At the r2SCAN level, ZnCd2MgO4 in Imma, orthorhombic shows an electron Fröhlich coupling constant of 1.03, a binding energy of the electron polaron of 66 meV, an electron polaron effective mass of 0.25 m_0, a dimensionless Fröhlich hole–phonon coupling constant of 2.50, a polaronic binding energy of a hole of 164 meV and an effective LO phonon energy ħω_LO of 63 meV. At the r2SCAN+U level, Na3Mn(CO3)(PO4) in P21/m shows a ΔE_hull of 0.0 meV per atom and a theoretical density of 3.00 g cm⁻³. Measurements on Na3Mn(CO3)(PO4) (P21/m) find a density of 2.98 g/cm³ (sidorenkite, single crystal, calculated from X-ray cell).